{"formula": "CsLuO2", "sg": "R-3m", "case": "(10-17) surface", "xc": "r2SCAN+rVV10", "surface energy [J m-2]": 0.58}
{"formula": "Li4CuGaSe4", "sg": "P2_1/m", "xc": "r2SCAN", "net magnetic moment μ [μB/atom]": 0.00}
{"formula": "CsPt2Si2", "sg": "Fmmm", "case": "(001)-oriented surface", "xc": "r2SCAN", "surface energy [J m-2]": 0.30}
{"formula": "silicon carbide", "sg": "Ima2", "xc": "HSE06", "calculated VBM–CBM gap [eV]": 2.65, "observed": "SiC (6H): band gap 3.0 eV (approximate value)"}